Calculated properties

Calculations on antipolar orthorhombic (Pbca) ZrO2 with Gd on 6.25% of the cation sites and compensating vacancies on 1.56% of the O sites (clamped to the polar phase's (001) plane at 0% biaxial strain, in its own lowest orientation, one quasi-random Zr30Gd2O63 cell) with r2SCAN+rVV10 yield a Gd effective coordination number of 6.4, a d_mean(Gd), bond length of 2.292 Å, a Zr effective coordination number of 6.7, a d_mean(Zr), bond length of 2.146 Å, an O effective coordination number of 3.4 and a d_mean(O), bond length of 2.149 Å.